Q: What does optB86b-vdW give for a monolayer of MgBr<sub>2</sub> sliding over an identically oriented ZrSe<sub>2</sub> monolayer from the AbC AbC to the AbC BcA arrangement (stacking written from the bottom layer up, anion sites capitalized, lattice mismatch fully accommodated by strain) (remark: not checked against measurements; sensitive to the choice of valence shells)?
A: The E<sub>bind</sub> in the AbC AbC stacking is 18.50 meV/Å², the interlayer sliding barrier out of the AbC AbC stacking is 18.93 meV per unit cell, the E<sub>b</sub> per area for sliding from AbC AbC stacking order is 1.525 meV/Å², the sliding barrier out of AbC BcA stacking is 6.75 meV per unit cell and the theoretical interlayer shear strength, sliding out of AbC AbC stacking is 309 MPa.

Q: What does ωB97M-V//r2SCAN+rVV10 give for ClF<sub>3</sub>/hydroxylated bixbyite In<sub>2</sub>O<sub>3</sub>(111), bridging OH density 3.4 nm⁻² (not dissociated, surface concentration 0.56E14 cm-2) (remark: not checked against measurements; partly dissociated, with a bond stretched by over 18%; at best metastable, as a reacted form is lower in r2SCAN+rVV10)?
A: The E<sub>ads</sub> (negative for stable adsorption) is -1.56 eV.

Q: What does transition-state theory on r2SCAN+rVV10 give for a single silver adatom at an A-type step, with its square microfacet, on Au(111) (remark: this method missed its lab check on barriers; only a scale, as the barrier is under 3 kT)?
A: The terrace hopping rate per path at 250 °C is 1.2e+11 s⁻¹ and the terrace hopping rate per path at 400 °C is 2e+11 s⁻¹.

Task: estimate the DFT-r2SCAN result for Mo_Al substitution at the (112)[1-10] STGB in θ-CuAl<sub>2</sub> (with 1.21 solute atoms per square nanometre) (remark: may include another fault beside the boundary; a lower structure may exist).
Answer: shortest Mo-Al contact 2.68 Å, shortest Mo-Cu contact 2.77 Å and solute-induced expansion normal to the boundary (relative to the clean boundary) -0.05 Å

Task: estimate the r2SCAN on HSE06 geometries result for an aluminum substitutional on hafnium next to a tantalum substitutional on hafnium (Al<sub>Hf</sub>–Ta<sub>Hf</sub>) in polar orthorhombic HfO<sub>2</sub> [Pca2<sub>1</sub>] (charge -1, spin 1/2, about C1 symmetry, nucleus: O with 1 Ta at 2.11 Å and 3 Hf at 2.12 to 2.26 Å, 2.11 Å from the atom with the most spin) (remark: the electron may be partly the host's own).
Answer: N↑ − N↓ in the atom's Voronoi cell 0.041 electrons

Q: What does r2SCAN+rVV10 give for the reaction O-H* + SiH2(NMe2)2 → O-SiH2(NMe2)* + HNMe2 (first ligand exchange) on hydroxylated α-Al<sub>2</sub>O<sub>3</sub> (0001) with a bridging OH density of 15.3 nm⁻² (calculated in a cell of 1.37 square nanometers)?
A: The ΔE<sub>ZPE</sub> for the forward barrier from the adsorbed state is -0.08 eV, the ΔZPE (separated reactants → transition state) is -0.09 eV, the vibrational zero-point contribution to the adsorption energy ΔE<sub>ads</sub> in the pre-reaction complex is -0.01 eV and the zero-point energy correction to the reaction energy (separated reactants to separated products) is 0.04 eV.

Q: What does transition-state theory on rev-vdW-DF2//r2SCAN+rVV10 give for the reaction O-Pd(acac)* + HCOOH → O-Pd(O2CH)* + Hacac (co-reactant's ligand exchange; following O-H* + Pd(acac)2 → O-Pd(acac)* + Hacac; the grafted Pd is bonded to one O and one OH of the surface) on (101)-oriented alpha-cristobalite SiO<sub>2</sub> with a silanol number of 4.9 OH/nm2 (all single silanols) (calculated in a cell of 1.63 square nanometers) (remark: r2SCAN+rVV10 missed its lab check on barriers; the products lie above the transition state)?
A: The log10(k/s⁻¹) from the adsorbed state at 300 °C is 2.4 and the log10(k/s⁻¹) from the adsorbed state at 400 °C is 3.9.

Q: What does DFT-r2SCAN give for one impact of a neutral 50 eV Ar atom on Si(100)-(2×1):H with one H per dimer Si atom (incident at 55° from the normal, on a line that passes 1.07 Å from H 1.4 Å above the top and 1.85 Å from Si at the top, slab at 0 K) (remark: not checked against measurements; a longer run might end differently; one trajectory, not a mean)?
A: The E(relaxed slab) + E(departed species at rest) − E(initial slab) − E(free projectile) is 10.05 eV.

Task: estimate the HSE06-D3(BJ)//r2SCAN+rVV10 with a CCSD(T) cluster correction result for the reaction N-SiH2Me* + NH3 → N-SiHMe(NH2)* + H2 (co-reactant's ligand exchange; following N-H* + SiH3Me → N-SiH2Me* + H2; the grafted Si is bonded to one NH of the surface) on β-Si<sub>3</sub>N<sub>4</sub>(0001) slab with 6.0 NH<sub>2</sub> and 6.0 NH surface sites per nm² (calculated in a cell of 1.50 square nanometers) (remark: not checked against measurements).
Answer: adsorption energy prior to reaction (negative values indicate binding) -0.29 eV, ΔE<sub>rxn</sub> (separated reactants → separated products) -0.44 eV, ΔE<sub>rxn</sub> from separated reactants to products still adsorbed on the surface -0.51 eV and energy cost of releasing the product molecule from the surface into the gas phase 0.06 eV

Task: estimate the DD-RSH-CAM result for interstitial Li in HfZrO4 [Cmmm] (remark: the carriers may be the host's own; a lower state may be missing; this method missed its lab check on levels).
Answer: PL FWHM (300 K, hole capture, initial charge 0) 0.72 eV

Q: What does HSE06 on r2SCAN geometries give for an O atom (bonded to 2 In and 1 Ga; 2.91 Å from the defect) at an O vacancy holding two H (charge +2; as one H on metal and a hydroxyl; the missing O was bonded to 2 In and 2 Ga; nearest metals Ga at 1.8 Å, Ga at 1.9 Å, In at 2.7 Å, In at 3.2 Å and Ga at 3.5 Å) in amorphous In-Ga oxide (In:Ga = 2:1) (remark: such values missed their lab check; a learned potential made the glass; includes a lasting rearrangement of the glass)?
A: The ¹⁷O quadrupolar coupling constant C_Q is 5.91 MHz.

Task: estimate the PBEsol + non-self-consistent spin-orbit coupling on rescaled r2SCAN geometries result for a free-standing 0.76 nm thick (111) film of OsSi [Pm-3m] (9 atomic layers, both faces Si-terminated, 300 K, current along [1-21]) (remark: not checked against measurements).
Answer: ballistic conductance per unit width for a Fermi level shift of -0.2 eV 7.15 G₀/nm, ballistic conductance per unit width for a Fermi level shift of -0.1 eV 6.75 G₀/nm, ballistic conductance per unit width for a Fermi level shift of +0.1 eV 4.90 G₀/nm and ballistic conductance per unit width for a Fermi level shift of +0.2 eV 4.28 G₀/nm